The ruthenium interstitial in 1T-HfS₂ was studied in DD-RSH-CAM (remark: a lower state may be missing; a further charge may be stable; this method missed its lab check), where its maximum stable charge state, q_max equals 2 e.

A copper dopant on an aluminum site in ordered In₀.₂₅Al₀.₇₅P in P-43m (ordered phase of the alloy) was studied in r2SCAN with HSE06 band edges (remark: a charge may not be stable; this method missed its lab check), where its maximum stable charge state, q_max equals 1 e.

Within DFT-HSE06, an arsenic dopant on an aluminum site in ordered In₀.₅Al₀.₅P in P-4m2 is found to have a maximum stable charge state, q_max of 2 e and a lowest stable charge state q of -1 e.

An erbium dopant on a zinc site in ordered Mg₀.₁₂₅Zn₀.₈₇₅Se in F-43m (ordered-alloy cell, site 4b, Se coordination number 4, mean interatomic distance to these Se atoms 2.47 Å) was studied in DFT-HSE06 (remark: this method missed its lab check), where its maximum stable charge state, q_max equals 1 e and its lowest stable charge state q equals 0.00 e.

Within DD-RSH-CAM, the platinum interstitial in B₄C in Cm (remark: a lower state may be missing; this method missed its lab check) is found to have a maximum stable charge state, q_max of 2 e and a lowest stable charge state q of -2 e.

Within r2SCAN+rVV10 with HSE06 band edges, a lead dopant on an antimony site in antimonselite (Sb₂Se₃) (4c Wyckoff site, 6 Se neighbors, mean distance 2.95 Å) (remark: this method missed its lab check) is found to have a maximum stable charge state, q_max of 1 e and a lowest stable charge state q of -1 e.

Within DD-RSH-CAM, a chromium dopant on a zinc site in zinc-blende SZn in F-43m (remark: this method missed its lab check) is found to have a maximum stable charge state, q_max of 1 e and a lowest stable charge state q of -1 e.

Within r2SCAN with HSE06 band edges, Fe on C's site in Si2CN4 in Aea2 (remark: this method missed its lab check) is found to have a maximum stable charge state, q_max of 1 e.

A barium dopant on a zinc site in ordered Mg₀.₅Zn₀.₅Se in P-4m2 (ordered phase of the alloy) was studied in r2SCAN+rVV10 with HSE06 band edges (remark: a further charge may be stable), where its maximum stable charge state, q_max equals 1 e and its lowest stable charge state q equals 0.00 e.

Within DFT-HSE06, the silicon interstitial in luzonite-type Ga₀.₇₅Al₀.₂₅As (ordered phase of the alloy) (remark: a charge may not be stable; a lower state may be missing; the guest may have taken a host atom's site; a further charge may be stable; this method missed its lab check) is found to have a maximum stable charge state, q_max of 4 e.

The potassium interstitial in tellurantimony (Sb₂Te₃) was studied in DFT-HSE06 (remark: a lower state may be missing; this method missed its lab check), where its maximum stable charge state, q_max equals 1 e and its lowest stable charge state q equals 0.00 e.

A lithium dopant on a gallium site in α-Ga₂O₃ was studied in r2SCAN with HSE06 band edges (remark: the carriers may be the host's own; a charge may not be stable; a further charge may be stable), where its maximum stable charge state, q_max equals 2 e.

Within DFT-HSE06, an indium dopant on a hafnium site in ordered Hf₀.₅Zr₀.₅O₂ in P-1 (ordered phase of the alloy) (remark: a charge may not be stable; a further charge may be stable; not checked against measurements) is found to have a maximum stable charge state, q_max of 1 e.

Within DD-RSH-CAM, a titanium dopant on a gallium site in ordered Ga₀.₈₇₅Al₀.₁₂₅As in F-43m (ordered alloy, 24g, As×4 at 2.46 Å on average) (remark: this method missed its lab check) is found to have a maximum stable charge state, q_max of 1 e and a lowest stable charge state q of -1 e.

The manganese interstitial in zinc-blende BP in F-43m was studied in r2SCAN with HSE06 band edges (remark: a lower state may be missing; a further charge may be stable; a charge may not be stable), where its maximum stable charge state, q_max equals 2 e.

Within DFT-HSE06, Ta on Ge's site in Ge4SeS3 in P-1 (an ordered alloy, on the 2i site with 3 S neighbours at a mean 2.44 Å) (remark: a charge may not be stable) is found to have a maximum stable charge state, q_max of 3 e and a lowest stable charge state q of -2 e.